[HSE06-D3(BJ)//r2SCAN+rVV10] dimerized silicon (100)-(2×1) with one Si–H bond per dimer atom, reaction Si-H* + AlCl3 → Si-Cl* + AlHCl2 (ligand's swap with surface hydrogen), 1.18 nm² supercell (remark: not checked against measurements): activation barrier (from the adsorbed state) = 0.83 eV, transition-state energy (relative to the separated reactants) = -0.08 eV, reverse barrier (from the adsorbed products) = 0.41 eV, overall barrier (largest rise from any state to a later one, desorption included) = 1.43 eV
[ωB97M-V//r2SCAN+rVV10] hydroxylated (101) surface of α-cristobalite SiO2, 4.9 OH nm⁻², all single silanols, reaction O-Sb(OEt)2* + Se(SiMe3)2 → O-Sb(OEt)(Se(SiMe3))* + SiMe3(OEt) (ligand swap with a co-reactant; following O-H* + Sb(OEt)3 → O-Sb(OEt)2* + EtOH; the grafted Sb is bonded to one O of the surface), 1.63 nm² surface cell (remark: not checked against measurements): activation barrier (from the adsorbed state) = 1.02 eV, transition-state energy (relative to the separated reactants) = 0.20 eV, reverse barrier (from the adsorbed products) = 0.79 eV
[HSE06-D3(BJ)//r2SCAN+rVV10 with a CCSD(T) cluster correction] (0001)-oriented beta-Si3N4 with surface concentrations of 6.0 NH2/nm2 and 6.0 NH/nm2, reaction N-H* + SiHMe(OEt)2 → N-SiHMe(OEt)* + EtOH (first ligand exchange), 1.50 nm² supercell (remark: r2SCAN+rVV10 missed its lab check on barriers; a higher saddle may lie on the way): activation barrier (from the adsorbed state) = 1.42 eV, transition-state energy (relative to the separated reactants) = 0.68 eV, reverse barrier (from the adsorbed products) = 0.85 eV, overall barrier (largest rise from any state to a later one, desorption included) = 1.42 eV
[r2SCAN+rVV10] 2×1-reconstructed clean Ge(001), reaction Sb(CH3)3(g) → Sb(CH3)2* + CH3* (dissociative adsorption; the two halves go to facing atoms of two dimer rows) at whichever two nearby dimer atoms give the lowest path (bare Ge and bare Ge), 2.56 nm² surface cell (remark: this method missed its lab check on barriers): activation barrier (from the adsorbed state) = 1.15 eV, transition-state energy (relative to the separated reactants) = -0.35 eV, reverse barrier = 1.45 eV